* Ni6MgY12 (Im-3, cubic): r2SCAN, for the best-conducting or the mean polarisation (remark: above a zero of ε1 at 0.40 eV that is too damped to count) energy of the lowest plasmon for the best-conducting or the mean polarisation 12.66 eV
* W2As3 (C2/m, monoclinic): r2SCAN, for the best-conducting or the mean polarisation (remark: above a zero of ε1 at 0.46 eV that is too damped to count) energy of the lowest plasmon for the best-conducting or the mean polarisation 22.68 eV
* WC-type tungsten mononitride, wavelength: 532, thickness: 10: PBEsol, for the best-conducting or the mean polarisation (remark: above a zero of ε1 at 2.64 eV that is too damped to count) energy of the lowest plasmon for the best-conducting or the mean polarisation 16.10 eV
* Ru3Ge7 (Im-3m, cubic), wavelength: 555, thickness: 200: PBEsol, for the best-conducting or the mean polarisation (remark: above a zero of ε1 at 1.58 eV that is too damped to count) energy of the lowest plasmon for the best-conducting or the mean polarisation 19.15 eV
* Zr2Sc3Sb3 (P63/mcm, hexagonal): r2SCAN+rVV10, for the best-conducting or the mean polarisation (remark: above a zero of ε1 at 0.94 eV that is too damped to count) energy of the lowest plasmon for the best-conducting or the mean polarisation 16.41 eV
* Ti4SiN2 (Cmcm, orthorhombic): r2SCAN, for the best-conducting or the mean polarisation (remark: above a zero of ε1 at 2.26 eV that is too damped to count) energy of the lowest plasmon for the best-conducting or the mean polarisation 15.94 eV
* TaZrSb (I4/mmm, tetragonal): r2SCAN, for the best-conducting or the mean polarisation (remark: above a zero of ε1 at 0.74 eV that is too damped to count) energy of the lowest plasmon for the best-conducting or the mean polarisation 18.54 eV
* Pd2LaTe2 (Pnma, orthorhombic): r2SCAN, for the best-conducting or the mean polarisation (remark: above a zero of ε1 at 1.11 eV that is too damped to count) energy of the lowest plasmon for the best-conducting or the mean polarisation 13.54 eV
* Tb2Mg (I4/mmm): r2SCAN, for the best-conducting or the mean polarisation (remark: above a zero of ε1 at 1.56 eV that is too damped to count) energy of the lowest plasmon for the best-conducting or the mean polarisation 12.01 eV
* 2H-niobium diselenide: r2SCAN, for the best-conducting or the mean polarisation (remark: above a zero of ε1 at 0.90 eV that is too damped to count) energy of the lowest plasmon for the best-conducting or the mean polarisation 20.77 eV
* InCu2Sc2 (P4/mbm, tetragonal): r2SCAN, for the best-conducting or the mean polarisation (remark: above a zero of ε1 at 2.03 eV that is too damped to count) energy of the lowest plasmon for the best-conducting or the mean polarisation 13.80 eV
* D03 Fe3Ga (Fm-3m): r2SCAN, for the best-conducting or the mean polarisation (remark: above a zero of ε1 at 1.44 eV that is too damped to count) energy of the lowest plasmon for the best-conducting or the mean polarisation 16.21 eV